## initially clean β-Si₃N₄(101̄0) with 6.0 N/nm² replaced by F (3 F per N), removal of one surface atom as SiF4(g), 1.32 nm² supercell
HSE06//r2SCAN+rVV10 results
remark: not checked against measurements; a rebuilt layer, which a real surface needn't reach; an upper bound
removal energy (at the easiest site found, with any ligands taken from the surface): 2.75 eV

## (2×1) O/Mo(110) surface (1/2 ML O in 3-fold hollows) with an additional 7.2 adsorbed F per nm², removal of one surface atom as MoO2F2(g), 1.12 nm² supercell
rev-vdW-DF2//r2SCAN+rVV10 results
remark: not checked against measurements; a rebuilt layer, which a real surface needn't reach; an upper bound
removal energy (at the easiest site found, with any ligands taken from the surface): 5.09 eV

## initially bare Si0.5Ge0.5(100), with buckled dimers (p(2×2)), after adsorbing 6.5 HF per nm², removal of one surface atom as SiF4(g), 1.23 nm² cell
rev-vdW-DF2//r2SCAN+rVV10 results
remark: not checked against measurements; a rebuilt layer, which a real surface needn't reach; an upper bound; one random arrangement of the alloy
removal energy (at the easiest site found, with any ligands taken from the surface): 1.31 eV

## fluorinated bixbyite In2O3(111), with 3.4 bridging F per nm², after adsorbing 2.3 HF per nm², removal of one surface atom as InF3(g), 1.78 nm² cell
HSE06//r2SCAN+rVV10 results
remark: not checked against measurements; a rebuilt layer, which a real surface needn't reach; an upper bound
removal energy (at the easiest site found, with any ligands taken from the surface): 3.71 eV

## Cl-covered Ir(111) at a coverage of 5.2 Cl atoms/nm², starting from the clean surface, removal of one surface atom as Ir(g), 0.76 nm² supercell
rev-vdW-DF2//r2SCAN+rVV10 results
remark: not checked against measurements; an upper bound
removal energy (at the easiest site found, with any ligands taken from the surface): 8.10 eV

## TiO₂ (anatase) (101) surface, clean before treatment, with O loss of 7.8 atoms/nm² compensated by 2 Cl per lost O, removal of one surface atom as TiCl4(g), 1.16 nm² supercell
r2SCAN+rVV10 results
remark: not checked against measurements; a rebuilt layer, which a real surface needn't reach; an upper bound
removal energy (at the easiest site found, with any ligands taken from the surface): 2.68 eV

## Si(110), with one H on each top Si atom, after replacing 4.8 H per nm² by Br, removal of one surface atom as SiBr2(g), 1.25 nm² cell
HSE06//r2SCAN+rVV10 results
remark: not checked against measurements; an upper bound
removal energy (at the easiest site found, with any ligands taken from the surface): 4.76 eV

## initially bare α-quartz SiO2(0001), closed by siloxane bridges, after adsorbing 7.0 HF per nm², removal of one surface atom as H2O(g), 1.44 nm² cell
r2SCAN+rVV10 results
remark: not checked against measurements; a rebuilt layer, which a real surface needn't reach; an upper bound
removal energy (at the easiest site found, with any ligands taken from the surface): 0.25 eV

## initially bare cubic TaN(100), after replacing 2.6 N per nm² by O, removal of one surface atom as NO(g), 0.77 nm² supercell
r2SCAN+rVV10 results
remark: not checked against measurements; a rebuilt layer, which a real surface needn't reach; an upper bound; r2SCAN+rVV10's magnetism here may be an artefact; the starting surface has a lower form
removal energy (at the easiest site found, with any ligands taken from the surface): 7.77 eV

## originally bare TiN(100) in which 11.2 N per nm² were replaced by 2 O apiece, removal of one surface atom as Ti(g), 0.71 nm² supercell
RPBE//r2SCAN+rVV10 results
remark: not checked against measurements; a rebuilt layer, which a real surface needn't reach; an upper bound
removal energy (at the easiest site found, with any ligands taken from the surface): 7.22 eV

## otherwise bare NiSi(010) slab (Pnma, with b the smallest lattice parameter) carrying 10.6 H adatoms per nm², removal of one surface atom as SiH4(g), 1.13 nm² supercell
rev-vdW-DF2//r2SCAN+rVV10 results
remark: not checked against measurements; a rebuilt layer, which a real surface needn't reach; an upper bound; the starting surface has a lower form
removal energy (at the easiest site found, with any ligands taken from the surface): 3.02 eV

## Cl-covered Al(110) at a coverage of 17.8 Cl atoms/nm², starting from the clean surface, removal of one surface atom as AlCl(g), 0.90 nm² supercell
rev-vdW-DF2//r2SCAN+rVV10 results
remark: not checked against measurements; a rebuilt layer, which a real surface needn't reach; an upper bound
removal energy (at the easiest site found, with any ligands taken from the surface): 2.30 eV

## Br/NiAl(110) with 4.3 Br atoms nm⁻² adsorbed on the originally clean surface, removal of one surface atom as AlBr3(g), 0.92 nm² supercell
RPBE//r2SCAN+rVV10 results
remark: not checked against measurements; an upper bound
removal energy (at the easiest site found, with any ligands taken from the surface): 1.56 eV

## fluorinated rutile SnO2(110), with 4.7 terminal F and 4.7 bridging F per nm², after adsorbing 4.7 HF per nm², removal of one surface atom as SnF4(g), 1.29 nm² cell
RPBE//r2SCAN+rVV10 results
remark: not checked against measurements; a rebuilt layer, which a real surface needn't reach; an upper bound; sensitive to the slab's thickness
removal energy (at the easiest site found, with any ligands taken from the surface): 0.37 eV

## F-covered Cu(110) at a coverage of 8.4 F atoms/nm², starting from the clean surface, removal of one surface atom as CuF2(g), 0.72 nm² supercell
rev-vdW-DF2//r2SCAN+rVV10 results
remark: not checked against measurements; an upper bound
removal energy (at the easiest site found, with any ligands taken from the surface): 3.20 eV

## originally adsorbate-free amorphous InGaZnO₄ following an uptake of 7.7 HF per nm², removal of one surface atom as H2O(g), 1.16 nm² supercell
r2SCAN+rVV10 results
remark: not checked against measurements; a rebuilt layer, which a real surface needn't reach; an upper bound; one patch of a glass that a learned potential made
removal energy (at the easiest site found, with any ligands taken from the surface): 1.19 eV